{"compound": "β-zirconium monosilicide", "space_group": "Cmcm, no. 63", "system": "(010) surface", "method": "PBE", "WF [eV]": 3.2}
{"compound": "CrB-type tantalum monoboride", "system": "(111) surface", "method": "PBE", "WF [eV]": 4.3, "experiment": "TaB (Cmcm): work function = 2.9 eV"}